DFT results

| compound | space group | case | functional | volume strain εV at 0.8% in-plane biaxial strain [%] | volume strain εV at 2% in-plane biaxial strain [%] | volume strain εV at 4% in-plane biaxial strain [%] | volume strain εV at 6% in-plane biaxial strain [%] | volume strain εV at 8% in-plane biaxial strain [%] | volume strain εV at 10% in-plane biaxial strain [%] |
|---|---|---|---|---|---|---|---|---|---|
| ZnO | P6₃mc | wurtzite-type, equal biaxial tensile strain parallel to (101̄0), out-of-plane lattice parameter optimized | r2SCAN | 0.7 | 1.7 | 3.4 | 5.1 | 6.8 | 8.6 |